First-principles data

r²SCAN+rVV10 predicts that triisobutylaluminium adsorbed on a full inhibitor layer of (dimethylamino)trimethylsilane (bound by SiMe3(NMe2) → SiC5H14N* + ½ H2; 2.0 per nm²) on bare Mo(110) (1.54 nm² cell) (remark: not checked against measurements) has a molecular adsorption energy, E(surface + molecule) − E(surface) − E(molecule) of -0.90 eV. r²SCAN+rVV10 gives (ethylcyclopentadienyl)(pyrrolyl)ruthenium adsorbed on a full inhibitor layer of aniline (bound by aniline → C6H6N* + ½ H2; 4.5 per nm²) on clean TiN(100) (1.78 nm² periodic slab model) (remark: not checked against measurements; its electronic state is in doubt) a molecular adsorption energy, E(surface + molecule) − E(surface) − E(molecule) of -0.62 eV. rev-vdW-DF2//r²SCAN+rVV10 gives HfCl4 adsorbed on a full inhibitor layer of thiophene (bound by thiophene → C4H3S* + ½ H2; 4.7 per nm²), less one molecule per cell, on bare Cu(111) surface (1.48 nm² periodic slab model) (remark: not checked against measurements; the inhibitors move aside, over an unknown barrier) a molecular adsorption energy, E(surface + molecule) − E(surface) − E(molecule) of -0.30 eV. r²SCAN+rVV10 gives tris(tert-butoxy)(hydroxy)silane adsorbed on a full inhibitor layer of (dimethylamino)trimethylsilane (bound by SiMe3(NMe2) + H* → SiC3H9* + C2H7N; 0.7 per nm²) on amorphous SiO2 with a methylated surface, used as a model of SiOCH, having 2.8 Si-CH3 and 1.4 OH per square nanometer (1.45 nm² periodic slab model) (remark: not checked against measurements; one patch of a glass that a learned potential made; the slab may have a lower form) a molecular adsorption energy, E(surface + molecule) − E(surface) − E(molecule) of -0.94 eV. optB88-vdW//r²SCAN+rVV10 predicts that dicobalt hexacarbonyl tert-butylacetylene adsorbed on a full inhibitor layer of butanethiol (bound by BuSH → C4H9S* + ½ H2; 5.7 per nm²) on bare Ru(0001) (1.57 nm² cell) (remark: not checked against measurements) has a molecular adsorption energy, E(surface + molecule) − E(surface) − E(molecule) of -0.92 eV. optB88-vdW//r²SCAN+rVV10 gives bis(diethylamino)silane adsorbed on a full inhibitor layer of butanethiol (bound by BuSH → C4H9S* + ½ H2; 6.1 per nm²) on bare W(110) surface (1.48 nm² periodic slab model) (remark: not checked against measurements) a molecular adsorption energy, E(surface + molecule) − E(surface) − E(molecule) of -0.66 eV. ωB97M-V//r²SCAN+rVV10 predicts that H2O adsorbed on a full inhibitor layer of iodoethane (bound by EtI → C2H5* + I*; 1.7 per nm²) on a-HfO2 with an OH site density of 6.7 sites/nm² (1.19 nm² periodic slab model) (remark: r2SCAN+rVV10 missed its lab check on layers' densities and losses; one patch of a glass that a learned potential made) has a molecular adsorption energy, E(surface + molecule) − E(surface) − E(molecule) of -0.80 eV. r²SCAN+rVV10 gives H2 adsorbed on wurtzite CoO(0001) with 5.7 bridging OH per nm² (a model of cobalt's native oxide), carrying the product of O-H* + Mo(NMe2)4 → O-Mo(NMe2)3* + HNMe2 (1.40 nm² periodic slab model) (remark: not checked against measurements; the precursor's own reaction is doubtful; the reference surface relaxed to a lower form) a molecular adsorption energy, E(surface + molecule) − E(surface) − E(molecule) of -0.11 eV.